LDA (VWN) gives Pt2SSe2Te in P3m1 a density of states within about 0.2 eV of the Fermi level of 0.304 states/eV per atom. MACE-MPA-0+D3(BJ) (machine-learned potential) predicts that W2V2O11 in R-3m, rhombohedral has an elastic constant C11 of 136.1 GPa, an elastic constant C12 of 76.96 GPa, an elastic constant C13 of 39.26 GPa, an elastic constant C33 of 70.22 GPa and an elastic constant C44 of -4.53 GPa. r2SCAN+SOC gives AgHg2InSeS3 in Cm an energy of mixing from AgHg2InS4 and AgHg2InSe4 in the I-42m structure of 1.957 meV/atom. LAK predicts that beta-ZrSi in Cmcm, orthorhombic has a density of states within about 0.2 eV of the Fermi level of 0.266 states/eV per atom.